InAl2GaP2Sb2 (P1) by HSE (remark: doubtful) → electron effective mass 0.19 m_e
LuSc5IrO12 (P1) by r2SCAN+D3(BJ) → largest spin moment on one atom 1.345 μB, energy of mixing from Sc6IrO12 and Lu6IrO12 in the R-3 structure 3.288 meV/atom
β1-trinickel silicide, copper incorporated on the nickel sublattice (CuNi), 1-in-24 replacement by HSE → density of states within about 0.4 eV of the Fermi level 0.264 states/eV per atom
Y2CuO4 (Cmce), Lu substituting for Y, 1 in 8 by rev-vdW-DF2 (remark: doubtful: it includes the strain energy of another functional's geometry) → substitution energy 0.18 eV
(100) Mg3Si2 surface (P43212), 10.4-Å-thick slab by r²SCAN → work function 3.57 eV
FeNi6Zn (P4/mmm), neutral vacancy on the nickel sublattice (VNi) (next to 2 Fe, 8 Ni and 2 Zn), 32-atom cell, μ_i = μ_i(pure element) by SevenNet-l3i5 (machine-learned potential) → formation energy 1.22 eV
HfPtNiZn (F-43m), neutral zinc-on-platinum antisite (ZnPt), 32-atom cell, μ_i = μ_i(pure element) by BEEF-vdW (remark: doubtful: it includes the strain energy of another functional's geometry) → formation energy 1.49 eV
Sr2PdAg, (110)-cut slab, ca. 13 Å thick, outermost silver exchanged for gold by GGA-PBEsol → work function 2.55 eV
CsCl-type VRu, lithium incorporated on the vanadium sublattice (Li(V)), 1-in-16 replacement by r²SCAN → density of states within about 0.4 eV of the Fermi level 1.222 states/eV per atom
zirconium disulphide (ZrS2) (Fd-3m), (001) facet, 12.9-Å-thick slab by GGA-PBEsol → surface energy 0.57 J/m2
(11-20) Mg4Pd3Au surface (R-3m), 6.7-Å-thick slab by r²SCAN → mean distance to the nearest neighbour 2.688 Å, distance between the film's outermost nuclei 4.675 Å, shortest distance between two atoms 2.620 Å
Sr2MgAg3Bi4 (P-4m2), neutral interstitial magnesium (Mg(i)), 30-atom host supercell by r²SCAN → density of states within about 0.4 eV of the Fermi level 0.281 states/eV per atom
chalcopyrite MgGeSb2 by r²SCAN → volume 31.4 Å³/atom
CoNi3Cu2 (Pmn21) by HSE03 → calculated band gap 0.00 eV
Ca2AgZn4Ge3 (P-4m2), neutral zinc-on-calcium antisite (ZnCa), 30-atom host supercell by LDA → density of states within about 0.4 eV of the Fermi level 0.264 states/eV per atom
RuCo7Ni4 (P3m1) by r2SCAN-L (remark: doubtful: it includes the strain energy of another functional's geometry) → formation energy 0.06 eV/atom
TaMoS2Se2 (P2/m) by r2SCAN+D3(BJ) → mean spacing of the layers 6.271 Å
SrCaMg (P-1) by r²SCAN → volume 40.8 Å³/atom
(110) Mo5Pt4 surface (I4/mmm), 11.8-Å-thick slab by r2SCAN+SOC (remark: doubtful: it includes the strain energy of another functional's geometry) → surface energy 2.33 J/m2
Pd3In (Pm-3m), Fe substituting for In, 1 in 8 by MACE-MPA-0 (machine-learned potential) → substitution energy 1.47 eV
(010) Cd2ZnSeTe2 surface (Cm), 6.6-Å-thick slab by GGA-PBEsol → calculated band gap 1.59 eV
ZrTiTe4 (P2/m), Cu substituting for Ti, 1 in 4 by HSE06+D3(BJ) → substitution energy 3.54 eV
Sc4Co3Ga (P4/mmm), lead incorporated on the gallium sublattice (PbGa), 1-in-4 replacement by GGA-PBEsol → lattice constant a 3.108 Å, lattice constant c 13.11 Å, mean distance from the doped site to its 14 nearest neighbours 3.083 Å, change in volume per atom 2.214 %
Mg2MnI6 (P-31m), sheet, 2 layers by rVV10 → electron affinity 4.22 eV